Computed values

1. Hf2Ti3N4 (space group P-3m1), (10-13) surface: r2SCAN work function 2.89 eV
2. Fe7Co4Ga (space group P-1), (122) surface: r2SCAN work function 4.83 eV
3. β′-AgZn (211) surface (space group Pm-3m, No. 221): r2SCAN work function 4.25 eV
4. NiRh2Se4 (space group C2/m), (20-1) surface: r2SCAN+rVV10 work function 5.25 eV
5. BaPd2Sn (space group Pnma), (201) surface: r2SCAN work function 3.18 eV
6. Cu2SnTe3 (100) surface (space group Imm2, No. 44): r2SCAN+rVV10 work function 5.12 eV
7. WMn2B4 (110) surface (space group Immm, No. 71): r2SCAN work function 4.73 eV
8. Ti3N2 (011) surface (space group Immm, No. 71): r2SCAN work function 3.52 eV